Computed values

an As vacancy with added 2 H near the interface of Al2O3 on Ga-terminated GaAs(001), 1.7 Å into the GaAs from interface 1, the upper cation-terminated (001) face of GaAs against Al2O3 / TASK (remark: one site in one model; one charge is only metastable; the same calculation in HSE06 missed its lab check) / thermodynamic charge-state transition energy (-2/-3) from the valence band top of GaAs: 1.71 eV
interstitial hydrogen near the interface of a HfO2 layer on Ga-terminated GaAs(001), 2.5 Å into the GaAs from interface 2, the lower cation-terminated (001) face of GaAs against HfO2, bonded to 1 As at charge +1, bonded to 1 Ga at charge -1 / TASK (remark: one site in one model; a metastable level in HSE06; its depth differs with its charge; the same calculation in HSE06 missed its lab check) / thermodynamic charge-state transition energy (0/-1) from the valence band top of GaAs: 0.66 eV
H interstitial near the interface of pseudomorphic In0.5Ga0.5P with GaAs(001), 4.2 Å from interface 1 on the GaAs side, q = +1: bonded to 1 As and 1 Ga, q = -1: bonded to 1 Ga / TASK (remark: one site in one model; the same calculation in HSE06 missed its lab check) / thermodynamic charge-state transition energy (+1/-1) from the valence band top of GaAs: 0.78 eV
H interstitial near the interface of pseudomorphic Al0.25Ga0.75As with GaAs(001), 2.8 Å into the Al0.25Ga0.75As from interface 1, bonded to 1 As + 1 Ga at charge +1, bonded to 1 Al at charge -1 / HISS (remark: one site in one model; a metastable level in HSE06; its depth differs with its charge; the same calculation in HSE06 missed its lab check) / thermodynamic charge-state transition energy (+1/0) from the valence band top of GaAs: 1.40 eV